Calculated properties

Formula	System	Theory	Remark	log10(k_Eyring/s⁻¹) per bond at 80 °C with 1 mol/L etchant
Si(OH)3-Si(SiH3)2GeH3/F⁻ etch reaction (SiGe cluster model, Si-Si bond breaking, aqueous)	3 further explicit waters, etchant at 1 mol/L, associative path	LC-ωPBE-D3(BJ)/SMD//B3LYP-D4	this method missed its lab check; the change with temperature is unreliable	3.4